Relaxed structures from a DFT study of SiH2(NEt2)2 adsorbed on bare Pt(111)

They can include metastable forms and reference structures, such as a clean host or a free molecule. Learned potentials proposed many of the starting structures, and made any amorphous part.

A slab (C8H22N2Pt100Si), relaxed in r2SCAN+rVV10 with the first 50 atoms held:
133
Lattice="13.878 0 0 -6.939 12.0187 0 0 0 31" pbc="T T F"
Pt 0 1.603 5
Pt 2.776 1.603 5
Pt 5.551 1.603 5
Pt 8.327 1.603 5
Pt 11.102 1.603 5
Pt -1.388 4.006 5
Pt 1.388 4.006 5
Pt 4.163 4.006 5
Pt 6.939 4.006 5
Pt 9.715 4.006 5
Pt -2.776 6.41 5
Pt 0 6.41 5
Pt 2.776 6.41 5
Pt 5.551 6.41 5
Pt 8.327 6.41 5
Pt -4.163 8.814 5
Pt -1.388 8.814 5
Pt 1.388 8.814 5
Pt 4.163 8.814 5
Pt 6.939 8.814 5
Pt -5.551 11.217 5
Pt -2.776 11.217 5
Pt 0 11.217 5
Pt 2.776 11.217 5
Pt 5.551 11.217 5
Pt 1.388 0.801 7.266
Pt 4.163 0.801 7.266
Pt 6.939 0.801 7.266
Pt 9.715 0.801 7.266
Pt 12.49 0.801 7.266
Pt 0 3.205 7.266
Pt 2.776 3.205 7.266
Pt 5.551 3.205 7.266
Pt 8.327 3.205 7.266
Pt 11.102 3.205 7.266
Pt -1.388 5.609 7.266
Pt 1.388 5.609 7.266
Pt 4.163 5.609 7.266
Pt 6.939 5.609 7.266
Pt 9.715 5.609 7.266
Pt -2.776 8.012 7.266
Pt 0 8.012 7.266
Pt 2.776 8.012 7.266
Pt 5.551 8.012 7.266
Pt 8.327 8.012 7.266
Pt -4.163 10.416 7.266
Pt -1.388 10.416 7.266
Pt 1.388 10.416 7.266
Pt 4.163 10.416 7.266
Pt 6.939 10.416 7.266
Pt -1.373 2.44 9.54
Pt 1.404 2.406 9.501
Pt 4.18 2.397 9.508
Pt 6.949 2.4 9.505
Pt 9.722 2.403 9.493
Pt 2.785 4.799 9.505
Pt 5.561 4.81 9.503
Pt 8.335 4.817 9.504
Pt 1.368 7.177 9.543
Pt 4.174 7.205 9.498
Pt 6.976 7.203 9.524
Pt -5.527 9.584 9.522
Pt -2.78 9.604 9.502
Pt 0.006 9.607 9.493
Pt 2.803 9.597 9.486
Pt 5.591 9.589 9.513
Pt -6.928 12.01 9.489
Pt -4.16 12.011 9.502
Pt -1.381 12.013 9.502
Pt 1.411 12.007 9.5
Pt 4.193 12.004 9.484
Pt -2.747 4.807 9.562
Pt -0.004 4.813 9.638
Pt -4.111 7.181 9.56
Pt -1.372 7.188 9.563
Pt 1.46 8.857 11.742
Pt 0.051 1.548 11.753
Pt 11.096 1.528 11.751
Pt 2.82 1.581 11.794
Pt 5.577 1.59 11.798
Pt 8.335 1.577 11.785
Pt 1.462 3.968 11.802
Pt 4.203 3.983 11.797
Pt 6.947 3.985 11.789
Pt 9.69 3.966 11.753
Pt 2.846 6.397 11.785
Pt 5.571 6.386 11.781
Pt 8.357 6.351 11.843
Pt -4.097 8.818 11.843
Pt 4.208 8.799 11.794
Pt 6.938 8.816 11.847
Pt -1.367 8.855 11.75
Pt -5.518 11.21 11.775
Pt -2.75 11.222 11.788
Pt 0.028 11.23 11.776
Pt 2.812 11.205 11.774
Pt 5.581 11.19 11.786
Pt -1.379 3.877 11.972
Pt -2.726 6.38 11.956
Pt 0.115 6.471 11.98
H 8.339 8.007 12.698
Si -1.643 5.752 13.869
H 13.05 1.27 13.989
H 1.379 8.979 13.953
H -1.155 8.431 14.088
N -1.557 3.953 14.161
H 10.218 4.088 14.174
N -0.072 6.624 14.165
H 0.461 3.421 14.274
H 10.838 2.466 14.375
H 1.313 5.076 14.403
H 1.968 6.666 14.618
C 10.992 3.503 14.689
C -0.389 7.978 14.735
C -0.445 3.23 14.848
C 1.104 6.04 14.858
C 0.782 8.922 14.881
C -0.623 1.73 14.965
H -2.493 6.234 14.998
H 0.403 9.928 15.068
H 0.312 1.302 15.331
H 12.456 1.436 15.647
H -0.861 7.815 15.711
H 1.459 8.648 15.69
H -0.321 3.658 15.846
C 10.837 3.657 16.194
C 0.927 5.927 16.368
H 9.816 3.381 16.46
H 10.997 4.688 16.51
H -0.045 5.51 16.635
H 11.512 3.011 16.755
H 1.699 5.268 16.769
H 1.021 6.89 16.868

A slab (C8H22N2Pt100Si), relaxed in r2SCAN+rVV10 with the first 50 atoms held:
133
Lattice="13.878 0 0 -6.939 12.0187 0 0 0 31" pbc="T T F"
Pt 0 1.603 5
Pt 2.776 1.603 5
Pt 5.551 1.603 5
Pt 8.327 1.603 5
Pt 11.102 1.603 5
Pt -1.388 4.006 5
Pt 1.388 4.006 5
Pt 4.163 4.006 5
Pt 6.939 4.006 5
Pt 9.715 4.006 5
Pt -2.776 6.41 5
Pt 0 6.41 5
Pt 2.776 6.41 5
Pt 5.551 6.41 5
Pt 8.327 6.41 5
Pt -4.163 8.814 5
Pt -1.388 8.814 5
Pt 1.388 8.814 5
Pt 4.163 8.814 5
Pt 6.939 8.814 5
Pt -5.551 11.217 5
Pt -2.776 11.217 5
Pt 0 11.217 5
Pt 2.776 11.217 5
Pt 5.551 11.217 5
Pt 1.388 0.801 7.266
Pt 4.163 0.801 7.266
Pt 6.939 0.801 7.266
Pt 9.715 0.801 7.266
Pt 12.49 0.801 7.266
Pt 0 3.205 7.266
Pt 2.776 3.205 7.266
Pt 5.551 3.205 7.266
Pt 8.327 3.205 7.266
Pt 11.102 3.205 7.266
Pt -1.388 5.609 7.266
Pt 1.388 5.609 7.266
Pt 4.163 5.609 7.266
Pt 6.939 5.609 7.266
Pt 9.715 5.609 7.266
Pt -2.776 8.012 7.266
Pt 0 8.012 7.266
Pt 2.776 8.012 7.266
Pt 5.551 8.012 7.266
Pt 8.327 8.012 7.266
Pt -4.163 10.416 7.266
Pt -1.388 10.416 7.266
Pt 1.388 10.416 7.266
Pt 4.163 10.416 7.266
Pt 6.939 10.416 7.266
Pt 0.009 0.011 9.494
Pt 2.781 0.017 9.513
Pt 5.559 -0.001 9.504
Pt 8.342 0 9.505
Pt 11.117 0.018 9.513
Pt -1.379 2.426 9.536
Pt 1.403 2.423 9.537
Pt 4.172 2.409 9.523
Pt 6.95 2.406 9.502
Pt 9.729 2.415 9.525
Pt -2.747 4.797 9.548
Pt 5.545 4.804 9.513
Pt 8.348 4.807 9.512
Pt -4.149 7.208 9.494
Pt -1.359 7.189 9.548
Pt 1.372 7.191 9.547
Pt 4.164 7.208 9.493
Pt 6.946 7.206 9.503
Pt -5.549 9.617 9.501
Pt -2.776 9.615 9.496
Pt 0.008 9.612 9.501
Pt 2.793 9.615 9.496
Pt 5.564 9.616 9.501
Pt 0.012 4.796 9.585
Pt 2.763 4.792 9.551
Pt 0.023 1.545 11.745
Pt 2.821 1.547 11.834
Pt 11.104 1.549 11.826
Pt 5.592 1.592 11.788
Pt 8.328 1.594 11.784
Pt 4.24 4.028 11.842
Pt 6.956 4.01 11.786
Pt 9.671 4.04 11.845
Pt 5.585 6.425 11.791
Pt 8.324 6.428 11.797
Pt -2.823 6.457 11.781
Pt 2.848 6.452 11.765
Pt -4.168 8.831 11.793
Pt 4.197 8.83 11.792
Pt 6.952 8.818 11.793
Pt -1.395 8.86 11.766
Pt 1.427 8.855 11.771
Pt -5.529 11.198 11.788
Pt -2.753 11.217 11.789
Pt 0.021 11.223 11.791
Pt 2.792 11.214 11.79
Pt 5.566 11.199 11.789
Pt 0.006 6.491 11.935
Pt -1.394 4.038 11.956
Pt 1.429 4.026 11.97
H 2.86 3.172 12.748
H 11.03 3.18 12.726
Si 0.02 4.414 13.741
H 0.213 1.743 13.902
H -1.056 8.732 14.023
H 2.119 6.357 14.104
N 0.035 6.182 14.168
H -2.046 6.376 14.221
H 1.269 7.849 14.437
C 1.296 6.786 14.69
H 11.724 1.691 14.78
C -1.196 6.718 14.825
C -0.018 1.961 14.961
C -1.242 8.221 14.982
H 12.635 0.206 15.055
N -0.045 3.419 15.13
C 12.565 1.261 15.331
H -2.242 8.51 15.309
H 0.829 1.548 15.519
H -0.519 8.598 15.706
H -1.302 6.255 15.812
C 1.584 6.595 16.169
H 12.349 1.318 16.4
H 1.8 5.555 16.41
H 2.473 7.18 16.411
C -0.305 3.835 16.508
H -0.245 4.916 16.558
H -1.331 3.563 16.785
H 0.773 6.949 16.809
H 1.704 3.413 17.211
C 0.67 3.244 17.518
H 0.528 2.171 17.647
H 0.517 3.716 18.49

A slab (C8H22N2Pt100Si), relaxed in r2SCAN+rVV10 with the first 50 atoms held:
133
Lattice="13.878 0 0 -6.939 12.0187 0 0 0 31" pbc="T T F"
Pt 0 1.603 5
Pt 2.776 1.603 5
Pt 5.551 1.603 5
Pt 8.327 1.603 5
Pt 11.102 1.603 5
Pt -1.388 4.006 5
Pt 1.388 4.006 5
Pt 4.163 4.006 5
Pt 6.939 4.006 5
Pt 9.715 4.006 5
Pt -2.776 6.41 5
Pt 0 6.41 5
Pt 2.776 6.41 5
Pt 5.551 6.41 5
Pt 8.327 6.41 5
Pt -4.163 8.814 5
Pt -1.388 8.814 5
Pt 1.388 8.814 5
Pt 4.163 8.814 5
Pt 6.939 8.814 5
Pt -5.551 11.217 5
Pt -2.776 11.217 5
Pt 0 11.217 5
Pt 2.776 11.217 5
Pt 5.551 11.217 5
Pt 1.388 0.801 7.266
Pt 4.163 0.801 7.266
Pt 6.939 0.801 7.266
Pt 9.715 0.801 7.266
Pt 12.49 0.801 7.266
Pt 0 3.205 7.266
Pt 2.776 3.205 7.266
Pt 5.551 3.205 7.266
Pt 8.327 3.205 7.266
Pt 11.102 3.205 7.266
Pt -1.388 5.609 7.266
Pt 1.388 5.609 7.266
Pt 4.163 5.609 7.266
Pt 6.939 5.609 7.266
Pt 9.715 5.609 7.266
Pt -2.776 8.012 7.266
Pt 0 8.012 7.266
Pt 2.776 8.012 7.266
Pt 5.551 8.012 7.266
Pt 8.327 8.012 7.266
Pt -4.163 10.416 7.266
Pt -1.388 10.416 7.266
Pt 1.388 10.416 7.266
Pt 4.163 10.416 7.266
Pt 6.939 10.416 7.266
Pt 8.352 0.005 9.504
Pt -1.38 2.398 9.504
Pt 1.401 2.401 9.505
Pt 4.185 2.397 9.503
Pt 6.964 2.41 9.495
Pt 9.726 2.422 9.519
Pt -2.766 4.8 9.509
Pt 0.016 4.804 9.506
Pt 2.789 4.806 9.506
Pt 5.57 4.813 9.498
Pt -1.372 7.208 9.498
Pt 1.401 7.219 9.503
Pt 4.183 7.211 9.5
Pt 0.009 9.621 9.495
Pt 2.801 9.617 9.5
Pt 5.597 9.598 9.546
Pt -6.935 12.011 9.509
Pt -4.152 12.015 9.498
Pt -1.369 12.008 9.492
Pt 4.191 12.003 9.52
Pt 8.348 4.845 9.55
Pt -4.156 7.213 9.567
Pt 6.978 7.225 9.585
Pt -5.539 9.6 9.569
Pt -2.803 9.584 9.565
Pt 0.03 1.622 11.786
Pt 2.811 1.627 11.791
Pt 5.588 1.596 11.782
Pt 8.356 1.587 11.793
Pt 11.128 1.598 11.785
Pt -1.336 3.993 11.788
Pt 1.423 4.007 11.799
Pt 4.175 3.989 11.786
Pt 6.932 3.954 11.768
Pt -2.67 6.398 11.755
Pt 0.054 6.401 11.795
Pt 2.781 6.402 11.789
Pt 5.516 6.378 11.771
Pt -1.298 8.818 11.79
Pt 1.413 8.818 11.786
Pt 4.132 8.805 11.784
Pt 0.041 11.219 11.795
Pt 2.79 11.221 11.797
Pt -5.495 11.286 11.757
Pt -2.703 11.265 11.771
Pt 9.759 3.958 11.859
Pt -4.038 8.871 11.949
Pt 5.541 11.251 11.865
Pt 8.338 6.358 11.973
Pt 6.915 8.835 11.967
H 9.179 5.173 12.95
H 6.301 10.146 12.958
Si 7.978 7.789 13.719
H 5.743 6.199 13.945
N -4.372 8.682 14.142
H -2.667 10.862 14.057
H -3.216 6.935 14.154
H -5.215 10.596 14.19
H -2.338 8.391 14.558
C -3.275 7.859 14.739
H 7.42 4.562 14.768
C -4.52 10.013 14.807
C 6.1 6.251 14.994
C -3.232 10.783 14.999
N 7.129 7.291 15.117
H 5.792 4.144 15.315
H -3.473 11.798 15.317
C 6.595 4.879 15.411
H 5.224 6.554 15.576
H 6.333 9.935 15.565
H -2.576 10.334 15.747
H -4.997 9.868 15.78
H 5.033 8.82 15.965
C -3.437 7.518 16.21
C 6.01 9.182 16.288
H 6.945 4.88 16.446
H 9.565 6.89 16.38
C 7.019 8.044 16.37
H -2.556 6.956 16.524
H 7.997 8.425 16.659
H -3.505 8.405 16.843
H 6.733 7.336 17.155
H 5.893 9.666 17.259

A slab (C8H22N2Pt100Si), relaxed in r2SCAN+rVV10 with the first 50 atoms held:
133
Lattice="13.878 0 0 -6.939 12.0187 0 0 0 31" pbc="T T F"
Pt 0 1.603 5
Pt 2.776 1.603 5
Pt 5.551 1.603 5
Pt 8.327 1.603 5
Pt 11.102 1.603 5
Pt -1.388 4.006 5
Pt 1.388 4.006 5
Pt 4.163 4.006 5
Pt 6.939 4.006 5
Pt 9.715 4.006 5
Pt -2.776 6.41 5
Pt 0 6.41 5
Pt 2.776 6.41 5
Pt 5.551 6.41 5
Pt 8.327 6.41 5
Pt -4.163 8.814 5
Pt -1.388 8.814 5
Pt 1.388 8.814 5
Pt 4.163 8.814 5
Pt 6.939 8.814 5
Pt -5.551 11.217 5
Pt -2.776 11.217 5
Pt 0 11.217 5
Pt 2.776 11.217 5
Pt 5.551 11.217 5
Pt 1.388 0.801 7.266
Pt 4.163 0.801 7.266
Pt 6.939 0.801 7.266
Pt 9.715 0.801 7.266
Pt 12.49 0.801 7.266
Pt 0 3.205 7.266
Pt 2.776 3.205 7.266
Pt 5.551 3.205 7.266
Pt 8.327 3.205 7.266
Pt 11.102 3.205 7.266
Pt -1.388 5.609 7.266
Pt 1.388 5.609 7.266
Pt 4.163 5.609 7.266
Pt 6.939 5.609 7.266
Pt 9.715 5.609 7.266
Pt -2.776 8.012 7.266
Pt 0 8.012 7.266
Pt 2.776 8.012 7.266
Pt 5.551 8.012 7.266
Pt 8.327 8.012 7.266
Pt -4.163 10.416 7.266
Pt -1.388 10.416 7.266
Pt 1.388 10.416 7.266
Pt 4.163 10.416 7.266
Pt 6.939 10.416 7.266
Pt 1.402 2.398 9.511
Pt 4.178 2.386 9.505
Pt 6.95 2.391 9.505
Pt 9.726 2.39 9.498
Pt 2.785 4.797 9.512
Pt 5.563 4.801 9.503
Pt 8.338 4.804 9.509
Pt -4.132 7.179 9.541
Pt 1.365 7.174 9.545
Pt 4.164 7.194 9.508
Pt 6.971 7.195 9.519
Pt -5.54 9.596 9.498
Pt -2.763 9.595 9.503
Pt 0.007 9.592 9.501
Pt 2.784 9.586 9.498
Pt 5.563 9.594 9.504
Pt -6.938 12.016 9.497
Pt -4.159 12.004 9.505
Pt -1.375 12.002 9.506
Pt 1.405 11.998 9.504
Pt 4.182 12.007 9.494
Pt -1.371 2.443 9.576
Pt -2.755 4.798 9.566
Pt 0.005 4.795 9.571
Pt -1.388 7.173 9.571
Pt 0.049 1.522 11.8
Pt 8.328 1.548 11.791
Pt 11.102 1.508 11.777
Pt 2.818 1.554 11.796
Pt 5.574 1.56 11.799
Pt 1.459 3.911 11.805
Pt 9.688 3.915 11.754
Pt 4.222 3.957 11.783
Pt 6.947 3.961 11.787
Pt 2.861 6.407 11.821
Pt 5.58 6.385 11.784
Pt -4.168 8.842 11.78
Pt -1.366 8.844 11.785
Pt 1.429 8.827 11.777
Pt 4.192 8.792 11.794
Pt 6.946 8.798 11.797
Pt -5.537 11.191 11.785
Pt -2.757 11.203 11.79
Pt 0.023 11.2 11.792
Pt 2.802 11.181 11.785
Pt 5.574 11.177 11.793
Pt -2.819 6.418 11.946
Pt 0.035 6.429 11.939
Pt 8.288 6.398 11.867
Pt -1.377 3.86 11.969
H 1.496 5.57 12.673
H 9.631 6.227 12.946
Si -1.376 6.081 13.692
H 11.343 1.769 14.049
N -1.414 4.304 14.128
H 10.379 4.131 14.223
H 0.676 4.288 14.318
H -0.576 8.895 14.349
H -3.779 8.364 14.399
H -0.088 2.747 14.62
H 1.324 7.228 14.57
C -0.175 3.818 14.818
C 11.239 3.797 14.814
C 11.185 2.297 15.004
N -1.393 7.07 15.089
C -0.488 8.223 15.22
H 10.192 2.021 15.364
C 0.962 7.82 15.414
C -3.492 8.411 15.455
H 1.592 8.71 15.474
H -2.955 9.347 15.611
H 11.925 1.929 15.715
H -3.248 6.296 15.679
H 11.181 4.285 15.793
C -2.652 7.199 15.841
H -4.405 8.439 16.053
H -0.827 8.799 16.086
C -0.126 4.111 16.31
H 1.09 7.237 16.328
H -0.294 5.169 16.509
H 0.867 3.846 16.676
H -0.852 3.527 16.876
H -2.412 7.231 16.912

A slab (C8H22N2Pt100Si), relaxed in r2SCAN+rVV10 with the first 50 atoms held:
133
Lattice="13.878 0 0 -6.939 12.0187 0 0 0 31" pbc="T T F"
Pt 0 1.603 5
Pt 2.776 1.603 5
Pt 5.551 1.603 5
Pt 8.327 1.603 5
Pt 11.102 1.603 5
Pt -1.388 4.006 5
Pt 1.388 4.006 5
Pt 4.163 4.006 5
Pt 6.939 4.006 5
Pt 9.715 4.006 5
Pt -2.776 6.41 5
Pt 0 6.41 5
Pt 2.776 6.41 5
Pt 5.551 6.41 5
Pt 8.327 6.41 5
Pt -4.163 8.814 5
Pt -1.388 8.814 5
Pt 1.388 8.814 5
Pt 4.163 8.814 5
Pt 6.939 8.814 5
Pt -5.551 11.217 5
Pt -2.776 11.217 5
Pt 0 11.217 5
Pt 2.776 11.217 5
Pt 5.551 11.217 5
Pt 1.388 0.801 7.266
Pt 4.163 0.801 7.266
Pt 6.939 0.801 7.266
Pt 9.715 0.801 7.266
Pt 12.49 0.801 7.266
Pt 0 3.205 7.266
Pt 2.776 3.205 7.266
Pt 5.551 3.205 7.266
Pt 8.327 3.205 7.266
Pt 11.102 3.205 7.266
Pt -1.388 5.609 7.266
Pt 1.388 5.609 7.266
Pt 4.163 5.609 7.266
Pt 6.939 5.609 7.266
Pt 9.715 5.609 7.266
Pt -2.776 8.012 7.266
Pt 0 8.012 7.266
Pt 2.776 8.012 7.266
Pt 5.551 8.012 7.266
Pt 8.327 8.012 7.266
Pt -4.163 10.416 7.266
Pt -1.388 10.416 7.266
Pt 1.388 10.416 7.266
Pt 4.163 10.416 7.266
Pt 6.939 10.416 7.266
Pt 8.336 0.003 9.521
Pt -1.378 2.4 9.505
Pt 1.396 2.402 9.51
Pt 4.168 2.402 9.507
Pt 6.95 2.397 9.514
Pt 9.718 2.396 9.513
Pt -2.764 4.802 9.506
Pt 0.011 4.807 9.51
Pt 2.781 4.806 9.512
Pt 5.554 4.803 9.507
Pt 8.333 4.809 9.517
Pt -1.377 7.21 9.506
Pt 1.396 7.21 9.511
Pt 4.167 7.209 9.507
Pt 6.949 7.205 9.518
Pt 9.716 7.205 9.52
Pt -5.545 9.613 9.51
Pt -2.766 9.611 9.508
Pt 0.01 9.613 9.508
Pt 2.781 9.611 9.508
Pt 5.556 9.609 9.508
Pt -6.931 12.015 9.511
Pt -4.156 12.016 9.511
Pt -1.38 12.015 9.511
Pt 4.172 12.012 9.509
Pt 0.02 1.596 11.793
Pt 2.786 1.598 11.792
Pt 5.548 1.596 11.785
Pt 8.343 1.603 11.822
Pt 11.134 1.593 11.778
Pt -1.366 4.001 11.791
Pt 1.401 4.001 11.793
Pt 4.171 4 11.796
Pt 6.936 4.004 11.782
Pt 9.741 4.003 11.782
Pt -2.743 6.408 11.778
Pt 0.02 6.406 11.793
Pt 2.785 6.405 11.794
Pt 5.546 6.404 11.785
Pt 8.345 6.403 11.824
Pt -4.145 8.822 11.787
Pt -1.373 8.81 11.792
Pt 1.401 8.809 11.794
Pt 4.176 8.806 11.794
Pt 6.947 8.819 11.786
Pt -5.537 11.215 11.795
Pt -2.765 11.214 11.794
Pt 0.007 11.205 11.786
Pt 2.796 11.2 11.789
Pt 5.568 11.211 11.795
H 8.421 1.723 13.737
H 8.39 6.291 13.739
H 10.737 1.203 14.365
H -3.209 6.902 14.391
H 7.144 8.313 14.433
H 0.319 11.677 14.444
H 6.931 2.038 14.649
H 11.135 2.906 14.61
H -2.776 5.204 14.606
H 6.896 5.923 14.628
C 7.94 1.652 14.809
C 7.889 6.343 14.803
C 11.002 1.95 15.123
C -2.929 6.148 15.135
H 8.774 8.317 15.095
H 1.959 11.729 15.079
C 7.913 0.174 15.154
C 7.805 7.818 15.152
H 11.961 1.65 15.55
H -1.976 6.457 15.569
N 8.633 2.496 15.718
N 8.598 5.52 15.721
H 6.546 3.983 15.922
H 7.524 0.027 16.165
C 9.939 2.045 16.206
C 9.887 6.009 16.215
H 7.395 7.948 16.157
Si 7.98 4 16.28
H 9.827 1.076 16.704
H 9.743 6.97 16.721
H 10.263 2.75 16.977
H 10.232 5.308 16.982
H 8.28 4.003 17.734

A slab (C8H22N2Pt100Si), relaxed in r2SCAN+rVV10 with the first 50 atoms held:
133
Lattice="13.878 0 0 -6.939 12.0187 0 0 0 31" pbc="T T F"
Pt 0 1.603 5
Pt 2.776 1.603 5
Pt 5.551 1.603 5
Pt 8.327 1.603 5
Pt 11.102 1.603 5
Pt -1.388 4.006 5
Pt 1.388 4.006 5
Pt 4.163 4.006 5
Pt 6.939 4.006 5
Pt 9.715 4.006 5
Pt -2.776 6.41 5
Pt 0 6.41 5
Pt 2.776 6.41 5
Pt 5.551 6.41 5
Pt 8.327 6.41 5
Pt -4.163 8.814 5
Pt -1.388 8.814 5
Pt 1.388 8.814 5
Pt 4.163 8.814 5
Pt 6.939 8.814 5
Pt -5.551 11.217 5
Pt -2.776 11.217 5
Pt 0 11.217 5
Pt 2.776 11.217 5
Pt 5.551 11.217 5
Pt 1.388 0.801 7.266
Pt 4.163 0.801 7.266
Pt 6.939 0.801 7.266
Pt 9.715 0.801 7.266
Pt 12.49 0.801 7.266
Pt 0 3.205 7.266
Pt 2.776 3.205 7.266
Pt 5.551 3.205 7.266
Pt 8.327 3.205 7.266
Pt 11.102 3.205 7.266
Pt -1.388 5.609 7.266
Pt 1.388 5.609 7.266
Pt 4.163 5.609 7.266
Pt 6.939 5.609 7.266
Pt 9.715 5.609 7.266
Pt -2.776 8.012 7.266
Pt 0 8.012 7.266
Pt 2.776 8.012 7.266
Pt 5.551 8.012 7.266
Pt 8.327 8.012 7.266
Pt -4.163 10.416 7.266
Pt -1.388 10.416 7.266
Pt 1.388 10.416 7.266
Pt 4.163 10.416 7.266
Pt 6.939 10.416 7.266
Pt 2.774 0.003 9.506
Pt 5.536 0.002 9.492
Pt 8.321 0.001 9.495
Pt -1.379 2.401 9.49
Pt 1.389 2.413 9.49
Pt 4.152 2.429 9.514
Pt 6.931 2.407 9.502
Pt 9.717 2.405 9.503
Pt 0.004 4.834 9.53
Pt 2.773 4.842 9.548
Pt 5.541 4.814 9.524
Pt 8.319 4.814 9.502
Pt 11.095 4.817 9.499
Pt -4.171 7.223 9.498
Pt 4.133 7.197 9.548
Pt 6.913 7.209 9.515
Pt -2.768 9.61 9.499
Pt 2.754 9.599 9.532
Pt 5.545 9.609 9.49
Pt 8.325 9.614 9.506
Pt -6.926 12.011 9.502
Pt 4.176 12.014 9.49
Pt -1.361 7.201 9.573
Pt 1.378 7.215 9.623
Pt 0.021 9.591 9.565
Pt -1.437 3.963 11.74
Pt 4.215 8.857 11.746
Pt 2.803 11.277 11.75
Pt -0.003 1.58 11.782
Pt 2.771 1.59 11.79
Pt 5.541 1.614 11.784
Pt 8.317 1.621 11.781
Pt 11.093 1.603 11.778
Pt 1.374 3.946 11.751
Pt 4.159 3.968 11.839
Pt 6.946 4.003 11.787
Pt 9.69 4.009 11.788
Pt -2.842 6.421 11.785
Pt 5.584 6.434 11.839
Pt 8.317 6.414 11.788
Pt -4.186 8.827 11.802
Pt 6.952 8.825 11.79
Pt -1.457 8.856 11.808
Pt -5.553 11.218 11.799
Pt -2.8 11.233 11.799
Pt 5.568 11.235 11.789
Pt -0.042 11.271 11.755
Pt -0.114 6.373 11.976
Pt 2.71 6.446 11.983
Pt 1.379 8.931 11.975
H 4.22 5.576 12.722
H -1.462 3.901 13.945
Si 1.61 7.084 13.888
H 0.931 11.583 13.986
H 1.069 4.409 14.119
N 0.026 6.237 14.169
H 3.669 8.688 14.172
N 1.569 8.882 14.172
H -0.432 9.476 14.291
H -1.32 7.824 14.368
H 3.096 10.327 14.366
H -2.023 6.254 14.585
C 2.915 9.298 14.688
C 0.307 4.882 14.753
C -1.146 6.857 14.836
C -0.887 3.965 14.887
C 0.483 9.643 14.859
H 2.44 6.583 15.022
C 0.71 11.138 14.965
H -0.534 2.956 15.105
H -0.21 11.599 15.327
H 1.517 11.41 15.646
H -1.58 4.269 15.672
H 0.766 5.042 15.735
H 0.351 9.226 15.861
C 3.077 9.15 16.193
C -0.993 6.981 16.347
H 2.889 8.126 16.518
H 4.108 9.398 16.45
H -0.015 7.376 16.627
H -1.754 7.663 16.728
H 2.425 9.819 16.754
H -1.119 6.025 16.855

A slab (C8H22N2Pt100Si), relaxed in r2SCAN+rVV10 with the first 50 atoms held:
133
Lattice="13.878 0 0 -6.939 12.0187 0 0 0 31" pbc="T T F"
Pt 0 1.603 5
Pt 2.776 1.603 5
Pt 5.551 1.603 5
Pt 8.327 1.603 5
Pt 11.102 1.603 5
Pt -1.388 4.006 5
Pt 1.388 4.006 5
Pt 4.163 4.006 5
Pt 6.939 4.006 5
Pt 9.715 4.006 5
Pt -2.776 6.41 5
Pt 0 6.41 5
Pt 2.776 6.41 5
Pt 5.551 6.41 5
Pt 8.327 6.41 5
Pt -4.163 8.814 5
Pt -1.388 8.814 5
Pt 1.388 8.814 5
Pt 4.163 8.814 5
Pt 6.939 8.814 5
Pt -5.551 11.217 5
Pt -2.776 11.217 5
Pt 0 11.217 5
Pt 2.776 11.217 5
Pt 5.551 11.217 5
Pt 1.388 0.801 7.266
Pt 4.163 0.801 7.266
Pt 6.939 0.801 7.266
Pt 9.715 0.801 7.266
Pt 12.49 0.801 7.266
Pt 0 3.205 7.266
Pt 2.776 3.205 7.266
Pt 5.551 3.205 7.266
Pt 8.327 3.205 7.266
Pt 11.102 3.205 7.266
Pt -1.388 5.609 7.266
Pt 1.388 5.609 7.266
Pt 4.163 5.609 7.266
Pt 6.939 5.609 7.266
Pt 9.715 5.609 7.266
Pt -2.776 8.012 7.266
Pt 0 8.012 7.266
Pt 2.776 8.012 7.266
Pt 5.551 8.012 7.266
Pt 8.327 8.012 7.266
Pt -4.163 10.416 7.266
Pt -1.388 10.416 7.266
Pt 1.388 10.416 7.266
Pt 4.163 10.416 7.266
Pt 6.939 10.416 7.266
Pt 2.794 0.006 9.512
Pt 5.568 -0.001 9.493
Pt -1.368 2.4 9.504
Pt 1.413 2.398 9.528
Pt 4.179 2.417 9.542
Pt 6.95 2.424 9.546
Pt 9.731 2.397 9.501
Pt -2.755 4.805 9.498
Pt 0.032 4.796 9.513
Pt 2.804 4.79 9.539
Pt 8.316 4.786 9.55
Pt -4.156 7.197 9.492
Pt -1.372 7.207 9.501
Pt 1.409 7.2 9.495
Pt 4.194 7.196 9.54
Pt -2.768 9.611 9.502
Pt 0.012 9.604 9.5
Pt 2.801 9.595 9.51
Pt 5.569 9.598 9.526
Pt 8.331 9.596 9.511
Pt -6.921 12.01 9.503
Pt 1.4 12.005 9.496
Pt 4.178 12.008 9.505
Pt 5.558 4.804 9.582
Pt 6.931 7.189 9.55
Pt 2.799 1.524 11.843
Pt 5.592 1.519 11.774
Pt 8.387 1.547 11.767
Pt 0.011 1.578 11.785
Pt 11.139 1.589 11.791
Pt -1.363 3.993 11.793
Pt 1.354 4.011 11.84
Pt 9.793 3.992 11.782
Pt -2.727 6.404 11.792
Pt 0.006 6.405 11.793
Pt 2.745 6.434 11.758
Pt 8.42 6.419 11.769
Pt -4.116 8.806 11.789
Pt -1.361 8.8 11.79
Pt 1.397 8.817 11.794
Pt 7.02 8.837 11.839
Pt 4.145 8.852 11.835
Pt -5.519 11.202 11.783
Pt -2.742 11.183 11.791
Pt 0.029 11.181 11.792
Pt 2.805 11.207 11.791
Pt 5.581 11.226 11.785
Pt 7.047 3.948 11.939
Pt 4.198 3.951 11.93
Pt 5.599 6.407 11.956
H 2.716 3.143 12.726
H 5.595 8.085 12.724
Si 5.227 4.983 13.708
H 3.004 6.561 13.922
H 8.509 1.962 14.038
N 6.761 4.11 14.146
H 5.955 2.182 14.19
H 7.873 5.885 14.152
H 8.792 4.45 14.55
C 7.842 4.957 14.736
C 6.645 2.775 14.804
C 7.949 2.03 14.984
C 3.285 6.44 14.988
H 4.556 8.18 14.995
N 4.347 5.435 15.102
H 7.731 1.01 15.304
H 2.873 8.506 15.429
H 3.678 2.752 15.457
H 2.383 6.061 15.479
C 3.693 7.792 15.54
H 8.603 2.492 15.726
H 6.175 2.906 15.782
H 2.312 3.782 15.869
C 3.302 3.461 16.198
C 7.674 5.29 16.207
C 4.245 4.65 16.337
H 6.779 5.89 16.379
H 8.537 5.88 16.521
H 5.235 4.318 16.646
H 3.955 7.726 16.599
H 7.635 4.401 16.839
H 3.897 5.323 17.127
H 3.194 2.939 17.151
